First-principles data

| compound | space group | system | method | remark | result |
|---|---|---|---|---|---|
| reaction PtCl2(CO)2* → PtCl2(CO)* + CO* on Si-terminated PtSi(011) (axes b < a < c) precovered with 3.8 N(CH3)2 per nm² | - | 1.58 nm² cell | r2SCAN+rVV10//rev-vdW-DF2 | the same calculation in rev-vdW-DF2 missed its lab check on clean surfaces' barriers; an adsorbed state may be short-lived; it may split as it lands; DFT didn't follow the whole path | intrinsic activation energy of the surface step, from the adsorbed reactant 0.47 eV |
| fluorinated MgO(111), with 13.1 F per nm² | - | reaction Mg* + 2 F* + 2 SiCl4(g) → Mg vacancy + MgCl2(g) + 2 SiFCl3(g) at a top Mg atom (originally bonded to 3 O and 3 F), 1.22 nm² cell | HSE06-D3(BJ)//r2SCAN+rVV10 | r2SCAN+rVV10 missed its lab check on which materials etch | overall reaction energy per atom removed 5.74 eV |
| freestanding Hf0.5Zr0.5O2 membrane with (101) faces and 8 cation layers, derived from the polar oIII polymorph (Pca2_1) | - | polar axis c, Hf and Zr in alternate planes, with 3 HF taken up on each face per 37 Å² cell | r2SCAN on r2SCAN+rVV10 geometries | not checked against measurements; includes the effect of the field from its faces' net charge; the bare film is only metastable; it may have no barrier to the lower form; only metastable | mean HF uptake energy per molecule, relative to the adsorbate-free film (negative if downhill) -2.056 eV |
| ordered Ga0.5Al0.5Sb | P-4m2, no. 115 | molybdenum incorporated on the aluminum sublattice, an ordered alloy | DD-RSH-CAM | - | full width at half maximum of the emission band at room temperature for electron capture at charge +1 0.23 eV |
| wurtzite zinc oxide | P63mc, no. 186 | gold incorporated on the zinc sublattice, charge +1, Au relaxed off the site, no free-carrier scattering, 1e20 defects/cm³ | PBEsol (partly with r2SCAN force constants) + T-matrix and Boltzmann transport | the same calculation in r2SCAN missed its lab check on dopants that give free carriers; the longest shear waves are probably too slow; sensitive to a small gap between the defect's levels | ⟨τph-def⁻¹⟩ at 0.5 THz (mass difference only) 0.056 ns⁻¹; ⟨τph-def⁻¹⟩ at 1 THz (mass difference only) 1.2 ns⁻¹ |
| wurtzite aluminum nitride | - | zirconium incorporated on the aluminum sublattice neighboring gallium incorporated on the aluminum sublattice, charge +1, atom: Ga with 4 N at 1.93 to 1.97 Å, part of the defect | PBEsol ΔSCF on r2SCAN geometries | such values missed their lab check, which had only other elements | Ga 2p BE shift referenced to the gallium-on-aluminum defect with charge 0 0.54 eV |
| H3O⁺-assisted cleavage of the Si-Si bond in the silicon model cluster Si(SiH3)3-SiH3 by HF in water | - | 3 further explicit waters, etchant at 1 mol/L, its parts already together, direct path with no adduct | ωB97M-V/SMD//B3LYP-D4 | this method missed its lab check | reactant complex (RC) electronic energy relative to infinitely separated reactants -19.8 kJ/mol; electronic energy of the transition state relative to the separated reactants (Si-F forms, Si-Si breaks and 3 H transfers) 106.8 kJ/mol; electronic energy of the exit-channel complex relative to the separated-reactant asymptote -74.1 kJ/mol |
| mono-H-terminated Ge(110), one H per top-layer Ge | - | etch step (*Ge)(*GeH)GeI2 + I(g) → (*GeH)GeI3 + *Ge• (I• breaking the Ge-Ge back bond; once the site has reacted with 1 HI), 1.36 nm² cell | HSE06-D3(BJ)//r2SCAN+rVV10 | not checked against measurements; without the halogen atom's spin-orbit coupling | reaction energy ΔEr from the isolated reactants to the product -2.06 eV |
| fully OH-capped 4H-SiC(0001) surface, one OH per topmost Si | - | ordered monolayer of the silanetriol C12H12O3Si (O-H* + R-Si(OH)3 → O-Si(OH)2R* + H2O, R = biphenyl-4-yl), 4.07 molecules per nm², 2 per cell | BEEF-vdW on rev-vdW-DF2 geometries | this kind of calculation missed its lab check; on the hexagonally stacked one of this polytype's two terraces; such changes were mostly too negative; the silanes aren't cross-linked; the uncoated slab has two close forms, which differ in work function | coating-induced work function change Δφ from the vacuum level shift under flat-band conditions -0.86 eV |
| fluorinated monoclinic HfO2(001), with 7.6 bridging F per nm² | - | Cl atom (bonded to Ti; Cl-Ti 2.19 Å) of intact adsorbed TiCl4, coverage 0.95 per nm² | PBEsol ΔSCF on r2SCAN+rVV10 geometries | not checked against measurements; one of several forms of this termination; the surface is metastable, as it has a lower form | Cl 2p3/2 binding energy shift relative to Cl bonded to Ti in gas-phase TiCl4 -1.66 eV |
| gas-phase abstraction Sc(Me-amd)3 + H → Sc(CH3NC(CH3)NCH2)(Me-amd)2 + H2 | - | Me-amd: N,N'-dimethylacetamidinate | r2SCAN-D4//ωB97X-D3(BJ) | the same calculation in ωB97M-V missed its lab check on transition metals' reaction enthalpies | 298 K reaction enthalpy -92.6 kJ/mol |
| a-Al2O3 on a-In3GaZn2O8 | - | O vacancy with added S (charge +4; 1.3 Å into the amorphous In3GaZn2O8 from the interface; nearest its centre are S at 0.0 Å, O at 1.6 Å and O at 1.7 Å) in a stack | PBEsol on HSE06 geometries | atoms' shifts narrowly missed their lab check; one small model of the interface; includes a wider rearrangement of the stack; atoms move off their sites; the passivant doesn't stay bonded at the defect | initial-state contribution to the defect-induced O 1s binding-energy shift of an atom 1.6 Å from the defect's center 2.00 eV; initial-state contribution to the defect-induced O 1s binding-energy shift of an atom 1.7 Å from the defect's center 2.66 eV; initial-state contribution to the defect-induced O 1s binding-energy shift of an atom 2.5 Å from the defect's center 1.73 eV; initial-state contribution to the defect-induced Zn 2p binding-energy shift of an atom 2.6 Å from the defect's center 0.94 eV; initial-state contribution to the defect-induced O 1s binding-energy shift of an atom 2.8 Å from the defect's center 0.88 eV; initial-state contribution to the defect-induced Al 2p binding-energy shift of an atom 2.9 Å from the defect's center 1.09 eV |
| beta-gallium oxide | C2/m, no. 12 | bismuth incorporated on the gallium sublattice, octahedral Ga site, neutral | DFT-r2SCAN | - | Bi displacement from the ideal lattice site 0.17 Å |
| ZrSi2 (zirconium disilicide) | Cmcm, no. 63 | interstitial aluminum (Al_i) diffusion, axes c < a < b | DFT-r2SCAN | - | Bader atomic charge of aluminum in the transition-state configuration 1.56 e; magnetic moment of Al at the transition state 0 Bohr magnetons; relaxation volume at the saddle point 20.1 Å3; nearest aluminum-silicon distance at the transition state 2.31 Å; nearest aluminum-zirconium distance at the transition state 2.73 Å |
| H-covered AlN(0001)-2×2 with N adatoms | - | neutral As atom on N's site, 1.00 nm² cell | r2SCAN+rVV10 | includes a rearrangement of the surface; its k-points omit Γ, so the gap may be too wide | highest occupied level of the slab (with As in the fourth atomic layer, relative to vacuum) -5.44 eV; lowest unoccupied level of the slab (with As in the fourth atomic layer, relative to vacuum) -2.01 eV; highest occupied level of the slab (with As in the sixth atomic layer, relative to vacuum) -5.71 eV; lowest unoccupied level of the slab (with As in the sixth atomic layer, relative to vacuum) -1.98 eV |
| (110) surface of silicon with every outermost atom terminated by a single hydrogen atom | - | etch step (*Si)(*SiH)2Si• + CF4(g) → (*Si)(*SiH)2SiF + CF3(g) (the dangling bond taking F from CF4), 1.25 nm² cell | transition-state theory on HSE06-D3(BJ)//r2SCAN+rVV10 | this method missed its lab check on barriers; semilocal DFT tends to lower or remove radicals' barriers | log10 of the rate of passage through the TS in s⁻¹ per free site from the gas-phase reactant at 1 Torr and 25 °C -21.4; log10 of the rate of passage through the TS in s⁻¹ per free site from the gas-phase reactant at 1 Torr and 250 °C -10.7; log10 of the rate of passage through the TS in s⁻¹ per free site from the gas-phase reactant at 1 Torr and 600 °C -4.8; log₁₀ of the surface reaction rate constant k (s⁻¹) from the adsorbed state at 25 °C -13.0 |
| a Si dangling bond (backed by two Si and one O) with added O near the interface of HfO2/SiO2 on Si(001) | - | 0.5 Å into the Si from interface 4, the lower (001) face of Si against SiO2 | DFT-HSE06 | one site in one model | total spin magnetisation in charge state 0 1 Bohr magnetons; nearest-neighbor distance of the O atom, to Si, charge state 0 1.536 Å; IAO charge of the O atom, charge state 0 -0.90 e; Hirshfeld spin on the main spin-bearing atom, O, q = 0 0.14 Bohr magnetons |
| cell of 16 ZnO formula units in the NaCl structure with 4 Be substituting for Zn | - | one quasi-random cell, stress-free, space group P1, pseudocubic axes a ≤ b ≤ c, single domain at 0 K and fixed strain | DFT-PBEsol | not checked against measurements; the rock-salt cell is probably only metastable; the rock-salt cell is far from its ideal form; functionals give different forms of the rock-salt cell | dielectric constant along c between fields of ±1 MV/cm 19.7; ΔPc at 1 MV/cm (E ∥ c, stiffer sense) 1.66 μC/cm2; capacitive energy density on charging to 1 MV/cm along +c or −c, whichever is dielectrically stiffer 0.82 J/cm³; induced polarization at 1 MV/cm in the softer direction along the c axis 1.66 μC/cm2; capacitive energy density at a c-axis field of 1 MV/cm (dielectrically softer polarity) 0.83 J/cm³ |
| Mo3Si (trimolybdenum silicide) | Pm-3n, no. 223 | lithium diffusion by exchange with a vacancy, on Mo's site, paired with a vacancy of Mo | DFT-r2SCAN | - | Bader atomic charge of lithium in the transition-state configuration 0.81 e; magnetic moment of Li at the transition state 0 Bohr magnetons; relaxation volume at the saddle point -7.0 Å3; nearest lithium-molybdenum distance at the transition state 2.42 Å; nearest lithium-silicon distance at the transition state 2.46 Å |
| hexagonal gallium nitride | - | iron incorporated on the gallium sublattice neighboring beryllium incorporated on the gallium sublattice, charge 0, spin 3, about C1 symmetry, nucleus: Ga with 4 N at 1.93 to 1.95 Å, 4.5 Å from the atom with the most spin | r2SCAN on HSE06 geometries | a state with opposed spins is lower; not HSE06's ground state | ⁶⁹Ga quadrupolar coupling constant CQ 13.6 MHz; atomic spin population (Voronoi partitioning) -0.006 electrons |
| amorphous indium-gallium oxide (3:1 In:Ga) | - | O atom (bonded to 3 In; 3.67 Å from the defect) at an O vacancy (charge +2; the missing O was bonded to 3 In and 1 Ga; nearest metals Ga at 2.0 Å, In at 2.3 Å, In at 2.7 Å, In at 2.8 Å and In at 3.1 Å) | DFT-r2SCAN | not checked against measurements; a learned potential made the glass; without the cell's charged background, about 0.2 eV higher per unit of positive charge; with the core hole its sign may differ | initial-state O 1s core-level binding energy shift relative to the O average in the defect-free film 0.11 eV; initial-state O 1s core-level binding energy shift relative to the same atom in the defect-free structure 0.03 eV |
| Al2Sc | Fd-3m, no. 227 | freestanding 1.16-nm-thick (110)-oriented thin film, 9 atomic layers, both faces Al-terminated, 300 K, current along [1-10] | PBEsol on rescaled r2SCAN geometries | not checked against measurements | width-normalised ballistic conductance for a chemical potential shift of -0.2 eV 9.04 G₀/nm; width-normalised ballistic conductance for a chemical potential shift of -0.1 eV 8.70 G₀/nm; width-normalised ballistic conductance for a chemical potential shift of +0.1 eV 6.13 G₀/nm; width-normalised ballistic conductance for a chemical potential shift of +0.2 eV 6.89 G₀/nm |
| CH3CH2I* → CH3CHI* + H* on acac-precovered Rh(111) (1.9 acac/nm²) | - | 1.57 nm² cell, acac: acetylacetonate | rev-vdW-DF2 | not checked against measurements | energy of reaction with all species adsorbed separately 0.05 eV |
| abstraction Al(CH3)3(g) + F(g) → Al(CH2)(CH3)2(g) + HF(g) | - | - | ωB97M-V//ωB97X-D3(BJ) | - | 298 K reaction enthalpy -150.0 kJ/mol; ΔG of reaction at 100 °C and 1 bar -159.1 kJ/mol; ΔG of reaction at 200 °C and 1 bar -162.1 kJ/mol; ΔG of reaction at 300 °C and 1 bar -165.2 kJ/mol; ΔG of reaction at 400 °C and 1 bar -168.4 kJ/mol |